First-principles data

Crystal, Case, Theory, Largest fluorine–silicon–oxygen bond angle [degrees], ∠O–Si–O [degrees]
gaseous SiF3(OAc)⁺, "doublet, cation of: (acetato)trifluorosilane", ωB97X-D3(BJ), 148, 45